Simulation summary

Formula; Space group; System; Functional; Remark; Result
cubic RhAl; Pm3̄m; C atoms randomly occupying interstitial sites, 6.1 for every 100 atomic sites of the perfect crystal; PBEsol; a cell changed shape, which a film might not allow; "rms displacement u_rms of atoms from their lattice sites 0.17 angstrom; largest principal strain against the perfect crystal at equal volume (in any cell, uncertain by up to 2 points) 5.7 %; average number of Al neighbors per interstitial atom 2.5; average number of Rh neighbors per interstitial atom 3.4"
amorphous InGaZnO_x (In/Ga/Zn molar ratio 1/3/6); -; "Zn atom (neighbours O at 1.87, 1.96 and 1.98 Å; H at 1.77 Å; nearest metal Zn at 2.91 Å; 1.72 Å from the defect) at an O vacancy holding one H (charge +1; as H on metal; the missing O was bonded to 1 Ga and 3 Zn; nearest metals Zn at 1.7 Å, Zn at 1.9 Å, Zn at 2.2 Å, Ga at 2.9 Å and Zn at 2.9 Å)"; r²SCAN; "not checked against measurements; a learned potential made the glass; without the cell's charged background, about 0.2 eV higher per unit of positive charge; with the core hole its sign may differ"; "initial-state zinc 1s core-electron binding energy minus its mean value in the film without defects 0.49 eV; initial-state ΔBE(Zn 1s) vs. the same atom without the defect 0.70 eV"
CH₃C(CH₂)NH₂(ads) on NiSi(111) with Ni/Si termination; -; -; RPBE//rev-vdW-DF2; the same calculation in rev-vdW-DF2 missed its lab check on binding energies; "adsorption free energy in the harmonic approximation at 200 °C and 10 Pa 0.33 eV; adsorption free energy in the harmonic approximation at 300 °C and 10 Pa 0.63 eV; adsorption free energy in the harmonic approximation at 400 °C and 10 Pa 0.94 eV"
A-type La₂O₃; -; F atom occupying an O lattice site, charge 0, spin 1/2, on the O site with 6 La at a mean 2.73 Å, about C3v symmetry, nucleus: La with 6 O at 2.33 to 2.79 Å and 1 F at 2.79 Å, 3.73 Å from the atom with the most spin, mean of 3 alike; HSE06; "hardly checked against measurements for such a metal; this charge is never the stable one; the defect's images may have set the spin's place; the orbital term is left out, and may be large; the isotropic part lacks core polarization"; "isotropic hyperfine constant a_iso of ¹³⁹La -13.3 MHz; anisotropic HF constant b of ¹³⁹La (defined by A∥ = a + 2b) 2.69 MHz"
Ru vacancy on the (101̄0) surface of hcp Ru; -; without reconstruction, thermodynamically most stable termination; RPBE; the same calculation in r2SCAN missed its lab check on pure metals' adatoms; "migration barrier along [010] 1.33 eV; diffusion activation energy (formation + migration) along [010] 2.31 eV; migration barrier across [010] 1.33 eV; activation energy Q for diffusion across the [010] direction, including formation and migration 2.31 eV"
amorphous Si3N4; -; reaction Si-N + HF → Si-F + H-N of one molecule with one Si-N bond, at one 1.74 Å bond picked as typical, with the attacked Si bonded to 4 N, and the leaving N to 3 Si at angles of 109° and 130° to the bond; r2SCAN on r2SCAN+rVV10 geometries; "the same calculation in r2SCAN+rVV10 missed its lab check on reaction energies; a learned potential made the glass; the molecule splits at another bond first; the attacked bond doesn't fully break"; energy of reaction from the separated gas molecule and glass, negative when energetically favored 0.40 eV
AlN(10-10), with one NH2 on each top Al and one H on each top N, after replacing 6.5 NH2 per nm² by Cl; -; 0.93 nm² cell; RPBE//r2SCAN+rVV10; -; vacuum level shift relative to the unmodified surface, referenced to the electrostatic potential deep in the slab 2.37 eV
freestanding (011)-oriented Hf₀.₅Zr₀.₅O₂ thin film 8 cation layers thick, cut from the ferroelectric orthorhombic Pca2_1 phase; -; polar axis c, Hf and Zr in alternate planes, at -3% biaxial strain, with 1 × (OH⁻ added on the positive face and H⁺ added on the negative face) per 35 Å² cell; r2SCAN+rVV10; not checked against measurements; "average Bader charge on the cations of cation plane 7, counting from the surface with positive polarization charge 2.67 e; average Bader charge on the cations of cation plane 8, counting from the surface with positive polarization charge 2.63 e"
dissociation of adsorbed MoCl₂ into adsorbed MoCl and Cl on Mo(321); -; -; harmonic transition-state theory on RPBE//rev-vdW-DF2; -; "log10(k1/s⁻¹), forward step, T = 200 °C 11.5; log10(k1/s⁻¹), forward step, T = 300 °C 11.7; log10(k1/s⁻¹), forward step, T = 400 °C 11.9; log10 of the reverse rate coefficient in s⁻¹ per surface site at 300 °C, for unit coverages of the reacting species 7.4"
complexation of [NbO(OH)₃(H₂O)₂] by Cl⁻ in water that consumes H⁺ and yields [NbOCl(OH)₂(H₂O)₂] plus H₂O; -; -; ωB97M-V/SMD//B3LYP-D4 with 12 explicit outer waters; not checked against measurements, and ωB97M-V/SMD's mean absolute error on binding constants is 1.8 log units; "log_10 K (25 °C) -0.7; standard-state reaction Gibbs free energy (25 °C) 4.0 kJ mol⁻¹"
the gas-phase dissociation InFBr2 → InFBr + Br; -; -; r2SCAN-D4//ωB97X-D3(BJ); not checked against measurements; bond dissociation energy at 0 K 3.11 eV
bare RuAl(110) surface; -; "C atom (bonded to O and Co; one of 3 alike) of intact adsorbed dicobalt hexacarbonyl tert-butylacetylene, adsorption density 1.00 nm⁻²"; r2SCAN on r2SCAN+rVV10 geometries; at best metastable, as a reacted form is lower; "ground-state Bader charge of C 0.99 e; final-state Bader charge of C, including the core-hole charge 0.36 e; gain in QTAIM electron population of the adsorbate due to the core hole (exaggerates the charge transfer) 0.86; highest minus lowest initial-state C 1s core-level shift (CLS) among like atoms 0.23 eV"
InGaZnO₄ (amorphous, quench rate = 270 K/ps); -; "Ga atom (bonded to 4 O; 3.44 Å from the defect) at interstitial H (charge -1; as H on metal; nearest metals Ga at 1.6 Å, Zn at 3.0 Å, In at 3.0 Å, Zn at 3.1 Å and Ga at 3.2 Å)"; HSE06 on r2SCAN geometries; "such values missed their lab check; a learned potential made the glass; usually not the lowest form at this charge; includes a lasting rearrangement of the glass"; ⁷¹Ga C_Q 18.4 MHz
wurtzite AlN doped with Sc (50% of all cation sites), with the dopants restricted to alternating c-planes; -; Al₂₄Sc₂₄N₄₈ supercell, cell relaxed to zero stress, no domain walls; r²SCAN; functionals disagree widely; piezoelectric stress coefficient e33 1.83 C/m2
hydroxyl-covered (0001) face of alpha-Al₂O₃ with 15.3 bridged OH groups/nm²; -; band of the O-H stretch of hydrogen-bonded OH bonded to two Al (2 modes per cell) at the reacting site before the step O-H* + Hf(MeCp)2Me(OMe) → O-Hf(MeCp)2(OMe)* + CH4, cell covering 1.4 square nanometres; r2SCAN+rVV10; not checked against measurements; IR intensity per cell with the field normal to the surface 0.5 km/mol
isolated system of one neutral strontium atom and one neutral yttrium atom; -; most stable electronic state found, E = 0 for the dissociated atoms; scalar-relativistic Hartree-Fock; not checked against measurements; "two-body interaction energy at 2.2 Å separation 4.436 eV; two-body interaction energy at 2.4 Å separation 2.540 eV; two-body interaction energy at 2.6 Å separation 1.379 eV; two-body interaction energy at 2.8 Å separation 0.618 eV; two-body interaction energy at 3 Å separation 0.145 eV"
hexagonal SiC; P6₃mc; (0001) double Shockley stacking fault (6,2), 4H polytype, Zhdanov symbol read towards the Si-terminated face, in-plane biaxial strain of −2% (compressive); PBEsol on r2SCAN geometries; not checked against measurements; fault energy per unit area 40.7 mJ/m²
splitting of surface-bound MoO(OH)Cl into surface-bound Mo(OH)Cl and one oxygen adatom on the (001) face of beta-Mo₂N terminated by molybdenum and nitrogen; -; -; optB88-vdW//rev-vdW-DF2; this method puts whole depositions too far uphill; energy of reaction with all species adsorbed separately 0.61 eV
Σ13 (431)[-111] symmetric tilt grain boundary in diamond-cubic C; -; -; HSE06; not checked against measurements; work of separation, W_sep 7.86 J/m^2
Be-doped rock-salt MgO (4 Be replacing Mg in 16 formula units); -; one quasi-random cell, (111) film clamped to the lattice of TiN, space group P1, pseudocubic axes a ≤ b ≤ c, single domain at 0 K and fixed strain; LDA; "not checked against measurements; for one orientation of the dopants; r2SCAN+rVV10 misses the rise in permittivity seen in real (Be,Mg)O films"; "out-of-plane differential permittivity averaged over fields from −1 to +1 MV/cm 9.36; induced polarization along the film normal at E = 1 MV/cm 0.74 μC cm⁻²; volumetric energy storage density (ESD) at 1 MV/cm applied across the film thickness 0.37 J/cm³"
amorphous InGaZnO_x (In/Ga/Zn molar ratio 2/1/1); -; O atom (bonded to 2 In, 1 Ga and 1 Zn at 1.88 to 2.31 Å), defect-free quenched configuration #6; HSE06 on r2SCAN geometries; "such values missed their lab check; a learned potential made the glass"; ¹⁷O QCC (C_Q) 2.73 MHz
Nb_Mo–V_Te complex in free-standing monolayer 2H-MoTe₂; -; -; rev-vdW-DF2; not checked against measurements; pair binding energy (neutral defects, isolated defects minus complex) 0.11 eV
cubic Ta; Im3̄m; [221] tensile deformation with full transverse and shear relaxation; RPBE; "the same calculation in r2SCAN missed its lab check; in r2SCAN an instability sets in before the peak"; ideal tensile strength σ_ideal at the first Cauchy stress maximum 24.3 GPa
pristine (0001) facet of Co; -; ordered monolayer of the carboxylic acid C9H18O2 (R-COOH → RCOO* + ½ H2, R = octyl), 3.81 molecules/nm², 1 per cell; rev-vdW-DF2; "this kind of calculation missed its lab check; such tilts were far too large"; chain tilt angle from the surface normal 48 °
gas-phase dissociative electron attachment e⁻ + AlMe(SH) → AlMe + SH⁻; -; -; r2SCAN-D4//ωB97X-D3(BJ); not checked against measurements; thermochemical threshold at 0 K 0.64 eV
CdI2-type IrTe₂; -; after r2SCAN structural relaxation; PBEsol; without dispersion, so weakly bound layers or chains may lie too far apart; "areal ballistic conductance for transport normal to the (0001) plane 0.439 ×10¹⁵ S/m²; areal ballistic conductance for transport normal to the (101̄0) plane 0.614 ×10¹⁵ S/m²; areal ballistic conductance for transport normal to the (112̄0) plane 0.611 ×10¹⁵ S/m²; areal ballistic conductance for transport normal to the (101̄1) plane 0.570 ×10¹⁵ S/m²"
reaction [SiO₂(OH)₂]²⁻ + H₄SiO₄ ⇌ [SiO(H₂SiO₄)(OH)₂]²⁻ + H₂O in aqueous solution; -; ligand, in any protonation state: silicate; DLPNO-CCSD(T)/CBS//B3LYP-D4 plus ωB97M-V/SMD solvation with no outer waters; not checked against measurements, and ωB97M-V/SMD's mean absolute error on binding constants is 8.1 log units; log_10 K (25 °C) 10.4
gas-phase reaction SnMe3(OCH2CF3) → SnMe3 + OCH2CF3; -; -; a collision-limit estimate on CCSD(T)//PBE0-D3(BJ); not checked against measurements; "log10 of the upper limit to the high-pressure-limit rate constant (s⁻¹) at 200 °C -21.9; log10 of the upper limit to the high-pressure-limit rate constant (s⁻¹) at 300 °C -14.6; log10 of the upper limit to the high-pressure-limit rate constant (s⁻¹) at 400 °C -9.5"
isolated system of one neutral fluorine atom and one neutral iridium atom; -; lowest-lying state found, classical elastic scattering, repulsive part of the interaction, vs. relative kinetic energy; scalar-relativistic CCSD(T); not checked against measurements; "σm at 100 eV 3.01 Å²; σm at 300 eV 1.87 Å²; σm at 1000 eV 1.00 Å²; σm at 3000 eV 0.496 Å²"
isolated system of one neutral hydrogen atom and one neutral iodine atom; -; most stable electronic state found, E = 0 for the dissociated atoms; scalar-relativistic CCSD(T); not checked against measurements; "two-body interaction energy at 0.25 Å separation 699.5 eV; two-body interaction energy at 0.3 Å separation 470.1 eV; two-body interaction energy at 0.35 Å separation 324.8 eV; two-body interaction energy at 0.4 Å separation 231.0 eV; two-body interaction energy at 0.45 Å separation 168.9 eV; two-body interaction energy at 0.5 Å separation 126.7 eV"
reaction of Ge(OH)₃-F with aqueous H₃O⁺ that breaks the Ge-F bond by acid hydrolysis; -; associative attack at 1 molar etchant, with 3 more water molecules included explicitly; PBE0-D3(BJ)/SMD//B3LYP-D4; "this method missed its lab check; probably too high, as the hydronium must stay beside the bond"; "Δ‡G at 25 °C (greatest increase from the reactants or any preceding local minimum) 66.6 kJ mol⁻¹; log₁₀(k_TST/s⁻¹) per bond (25 °C, [etchant] = 1 M) 1.1"
the gas-phase dissociation YHCl2⁻ → YHCl + Cl⁻; -; -; ωB97M-V//ωB97X-D3(BJ); not checked against measurements; dissociation energy at 0 K 3.02 eV